Be₂Si₂P₃As in C2, No. 5, Te dopant on an As site, 1 in 6 by PET-OMAD-S+D3(BJ) (machine-learned potential) → substitution energy 0.58 eV
AlCu₂PtSc₄ in R3̄m, No. 166, Ni dopant on a Cu site, 1 in 8 by HSE06 → substitution energy -0.28 eV
Zn₂Sr in P6₃/mmc, No. 194, Cd dopant on a Zn site (6-fold site), 1 in 24 by BEEF-vdW (remark: doubtful: it includes the strain energy of another functional's geometry) → substitution energy -0.04 eV
Ag₂Au₃Sr in P6/mmm, No. 191, Cu dopant on an Au site, 1 in 18 by r²SCAN → substitution energy 0.44 eV
InRhF6 in R-3, Ru substituting for Rh, 1 in 4 by PBEsol → substitution energy 0.04 eV
ordered SrSi₀.₂₅Ge₀.₇₅ in Pmm2, No. 25, Ga dopant on a Ge site (site 1 of 3), 1 in 12 by SG4 (remark: doubtful: it includes the strain energy of another functional's geometry) → substitution energy 0.33 eV
ZnY₄Se₃ in I4/mmm, No. 139, P dopant on a Se site (site 1 of 2), 1 in 12 by r²SCAN → substitution energy 0.57 eV
K2MnF6 in Fm-3m, Cs substituting for K, 1 in 8 by r²SCAN → substitution energy 0.14 eV
AlV₄MgC₂ in P6̄m2, No. 187, Tl dopant on an Al site, 1 in 4 by r²SCAN+rVV10+SOC → substitution energy 1.29 eV
Al₂Au₃Sr₃ in P2₁/m, No. 11, Ag dopant on an Au site (8-fold site), 1 in 12 by PET-MAD-S 1.6 (machine-learned potential) → substitution energy 1.03 eV
Ga4VO8 in C2/m, Co substituting for Ga (4-fold site), 1 in 8 by PBEsol → substitution energy 2.89 eV
Sc5InAl2 in I4/mcm, Lu substituting for Sc (6-fold site), 1 in 20 by r²SCAN → substitution energy 0.18 eV
Ba₆O₅F in C2/m, No. 12, Se dopant on an O site (site 2 of 3), 1 in 15 by r²SCAN → substitution energy 2.33 eV
Rb2KAg3Sb2 in R-3m, Sr substituting for K, 1 in 4 by PBEsol (remark: doubtful) → substitution energy 0.34 eV
Nb3MoAl2C2 in P3m1, V substituting for Nb (site 1 of 3), 1 in 12 by rev-vdW-DF2 (remark: doubtful: it includes the strain energy of another functional's geometry) → substitution energy 0.19 eV
Zr₂MgN₃ in Pnma, No. 62, Cu dopant on a Mg site, 1 in 8 by PET-OMat-S (machine-learned potential) → substitution energy 2.85 eV
ZnTe in P6₄22, No. 181, Mg dopant on a Zn site, 1 in 12 by MACE-MPA-0+D3(BJ) (machine-learned potential) → substitution energy -0.89 eV
GaPtSc in Pnma, No. 62, Ti dopant on a Sc site, 1 in 8 by WC (remark: doubtful: it includes the strain energy of another functional's geometry) → substitution energy 0.91 eV
WRuB4 in P-6m2, Mo substituting for W, 1 in 4 by PBEsol → substitution energy -0.07 eV
AlAg in Fmm2, No. 42, Cu dopant on an Ag site (site 2 of 4), 1 in 12 by LDA (remark: doubtful: it includes the strain energy of another functional's geometry) → substitution energy 0.06 eV
Ti₂WC₂Si in P6₃/mmc, No. 194, Bi dopant on a Si site, 1 in 8 by PBEsol → substitution energy 1.58 eV
C15 Pt₂Pu, Co dopant on a Pt site, 1 in 16 by rVV10 (remark: doubtful: it includes the strain energy of another functional's geometry) → substitution energy 0.89 eV
Ni₂Ti₃Si₄ in C2/m, No. 12, Ag dopant on a Ni site, 1 in 8 by LDA (remark: doubtful: it includes the strain energy of another functional's geometry) → substitution energy 2.27 eV
Ag2CO3 in P21/m, Si substituting for C, 1 in 6 by PBEsol → substitution energy -3.01 eV